DFT results

trigonal Cr1 Ga1 Ru1 (#156) by r2SCAN -> total magnetic moment per atom 0.96 Bohr magnetons per atom